First-principles data

According to DFT (LDA), Sn3SeTe5 in P3m1 has a density of states N(E) averaged over approximately E$_F$ ± 0.2 eV of 0.600 states/eV per atom.
According to DFT-r2SCAN, AlRuTi in Amm2, #38 (uniaxial strain ε = -1.5% along [001]) has a V/N of 15 Å^3/atom.
According to DFT (LDA), Al$_4$As$_5$B$_2$Sb in P3m1, #156 has a heat of formation of 0.0 eV per atom.
According to GFN1-xTB (tight binding), Nb2WReS8 (niobium tungsten rhenium sulfide) in Amm2 (remark: doubtful: it includes the strain energy of another functional's geometry) has a relative energy vs. the Pmm2 ordering with 0% heteroatomic pairs of -61.30 meV atom⁻¹.
According to DFT-r2SCAN, D022 vanadium trialuminide in I4/mmm, #139 has a density of states N(E) averaged over approximately E$_F$ ± 0.2 eV of 0.216 states/eV per atom and a mean Fermi velocity ⟨v$_F$⟩ of 2.118 10⁵ m/s.
At the DFT-PBEsol level, Cu2MgGeTe4 in I-4 shows a V/N of 28 Å^3/atom.
At the DFT-r2SCAN level, Cu$_2$S$_5$Sc$_2$ in P4$_2$/m, #84 shows a minimum optical phonon frequency ω$_{min}$ at the Γ point (imaginary modes negative) of -79.54 1/cm.
At the EAM (force field) level, Ti2Ni7 in Fmmm shows a minimum optical phonon frequency ω$_{min}$ at the Γ point (imaginary modes negative) of 74.17 1/cm.